First-principles data

ωB97M-V//ωB97X-D3(BJ) gives the gas-phase dissociation CuH(vtms)⁻ → Cu(vtms) + H⁻ (vtms: vinyltrimethylsilane) (remark: not checked against measurements) an energy change on dissociation at 0 K of 3.24 eV. PBEsol predicts that theta-copper dialuminide (remark: not checked against measurements) has an AFS (sum of spin-up and spin-down) of 40.6 Å⁻², a mean Fermi velocity vF of 11.8 ×10⁵ m/s and a N(EF) of 0.329 states/(eV atom). HISS gives interstitial C in α-quartz SiO2 in P3221 (net spin 1 μB at charge +1 and 0 μB at charge 0) (remark: one charge is never the lowest (negative U); the same atoms are lower as another defect; such values missed their lab check) a ΔE_rel at q = +1, initial geometry q = 0 of 1.27 eV, a Huang–Rhys factor on the q = +1 potential energy surface, starting from the q = 0 structure of 20, an effective phonon energy ħΩ in charge state +1, along the +1/0 configuration coordinate of 53 meV, a ΔE_rel at q = 0, initial geometry q = +1 of 1.40 eV, a Huang–Rhys factor on the q = 0 potential energy surface, starting from the q = +1 structure of 20 and an effective phonon energy ħΩ in charge state 0, along the +1/0 configuration coordinate of 60 meV. HSE06 on r2SCAN geometries (VASP) predicts that As_Sb at the (111) intrinsic stacking fault in aluminum antimonide in No. 216 (in the q = 0 charge state) (remark: not checked against measurements) has an E_seg at the site nearest the fault plane, negative for binding of 0.015 eV and a minimum segregation energy among sites near the fault, negative if attractive of 0.005 eV. r2SCAN+rVV10 on r2SCAN geometries gives Cu interstitial in a-AlN (most stable site in each amorphous cell, cell-averaged) (remark: not checked against measurements; a learned potential made the glass; a charge between them is left out, as it didn't stay on the guest) a transition level (−/+) above Ev of 1.96 eV. r2SCAN gives a substitutional zinc dopant adjacent to the copper interstitial in silicon (global-minimum configuration found for each charge state) a V_rel (q = -1, EF = VBM) of 5.8 Å3, a relaxation volume for q = -1, EF at the CBM of 8.7 Å3, a change in formation energy per unit tensile biaxial strain in the (001) plane for charge state -1 with the Fermi level at the valence band maximum of -45 meV/%, a dE_f/dε for uniaxial stress ∥ [110] (ε > 0 in tension, q = -1, EF = E_VBM, min. over orientations) of -30 meV/% and a max. dE_f/dε over orientations (uniaxial stress ∥ [110], tensile ε > 0, q = -1, EF = E_VBM) of -11 meV/%. DD-r2SCAN + one-dimensional multiphonon theory with HSE06 coupling predicts that Tc on Ga's site in CuAu-I ordered InGaAs2 in P-4m2 (net spin 1 μB at charge +1 and 0 μB at charge 0) (remark: other routes probably dominate; such values missed their lab check badly, and real capture can be far faster) has a direct multiphonon-emission cross section for conduction-band electron capture at 300 K, q = +1 of 6.5e-24 cm² and a σp(T = 300 K) for direct multiphonon capture of a hole at a defect of charge 0 of 1.8e-20 cm². PBEsol on HSE06 geometries predicts that interstitial H (charge -1; 0.4 Å into the Si from the Si/SiO2 interface at the channel's upper face; nearest its centre are H at 0.0 Å, Si at 1.6 Å and O at 2.3 Å) in a stack of Si(001)/SiO₂/HfO₂ stack (remark: atoms' shifts narrowly missed their lab check; one small model of the interface) has a Si 2p ΔBE due to the defect (initial state, single atom, r = 3.6 Å from the defect centre) of -0.29 eV, an O 1s ΔBE due to the defect (initial state, single atom, r = 3.7 Å from the defect centre) of -0.35 eV, a Si 2p ΔBE due to the defect (initial state, single atom, r = 4.0 Å from the defect centre) of -0.26 eV and an O 1s ΔBE due to the defect (initial state, single atom, r = 4.2 Å from the defect centre) of -0.18 eV. harmonic transition-state theory on RPBE//rev-vdW-DF2 predicts that the reaction of adsorbed N,N'-dimethylacetamidinate with adsorbed H₂O₂ to give adsorbed N,N'-dimethylacetamidine and adsorbed OOH on Cu(111) (HMe-amd: N,N'-dimethylacetamidine, Me-amd: N,N'-dimethylacetamidinate) (remark: a lower minimum lies just before the saddle) has a log₁₀(k1/s⁻¹), forward step, per site with θ = 1 for each adsorbed reactant, T = 200 °C of 7.7, a log₁₀(k1/s⁻¹), forward step, per site with θ = 1 for each adsorbed reactant, T = 300 °C of 8.1 and a log₁₀(k1/s⁻¹), forward step, per site with θ = 1 for each adsorbed reactant, T = 400 °C of 8.4. PBEsol predicts that dual cation-doped m-HfO₂ (P21/c) with La on 12.5% and Ti on 6.25% of cation sites and charge-compensating vacancies on 3.12% of O sites (fully relaxed Hf₂₆La₄Ti₂O₆₂ supercell, one special quasi-random structure) (remark: not checked against measurements) has a smallest of the three pseudocubic lattice parameters of 5.145 angstrom, a bpc (apc ≤ bpc ≤ cpc) of 5.198 angstrom and a longest cell edge in the pseudocubic setting of 5.322 angstrom. ωB97M(2)//PBE0-D3(BJ) predicts that the gas-phase reaction ZnH(CF3) → Zn + CHF3 (remark: not checked against measurements) has a 298 K reaction enthalpy of -41.6 kJ/mol. rev-vdW-DF2 gives solid Sc(C5H7O3)3 (C5H7O3 has SMILES COC(=O)C=C(C)[O-]) (molecular crystal, space group P-1, 2 formula units per primitive cell, hypothetical packing copied from the Al analogue) a dens. of 1.390 g cm⁻³. harmonic transition-state theory on r2SCAN+rVV10//rev-vdW-DF2 gives AlFI_ads → AlI_ads + F_ads on aluminum-terminated Al₃Ta(110) (remark: the same calculation in rev-vdW-DF2 missed its lab check on barriers) a base-10 logarithm of the forward reaction rate constant in s⁻¹ at 200 °C of 5.1, a base-10 logarithm of the forward reaction rate constant in s⁻¹ at 300 °C of 6.5 and a base-10 logarithm of the forward reaction rate constant in s⁻¹ at 400 °C of 7.5. ωB97M-V//ωB97X-D3(BJ) predicts that the silyl-transfer reaction SiH₂Cl₂ + SiH₄ → SiH₃SiH₂Cl + HCl in the gas phase (remark: not checked against measurements) has a ΔH‡ (298 K, singlet path, vs. separated reactants) of 237.1 kJ/mol. ωB97M-V//r2SCAN+rVV10 gives the reaction N-H* + GaMe3 → N-GaMe2* + CH4 (first ligand exchange) on (0001) surface of β-Si₃N₄ covered by 6.0 NH₂ and 6.0 NH per nm² (1.50 nm² slab cell) (remark: r2SCAN+rVV10 missed its lab check on barriers) a ΔE‡ (from the adsorbed state) of 1.57 eV, an energy of the transition state above the separated reactants of 0.52 eV and a ΔE‡_rev (adsorbed products) of 1.60 eV. r2SCAN-D4/SMD//B3LYP-D4 with 12 explicit outer waters gives the reaction [Fe(OH)₃(H₂O)₃] ⇌ [Fe(OH)₄]⁻ + 2 H₂O + H⁺ in aqueous solution (remark: the same calculation in ωB97M-V/SMD missed its lab check; the method's mean absolute error on like measurements is 2.6 log units) a negative base-10 logarithm of the acid dissociation constant at 25 °C of 6.0.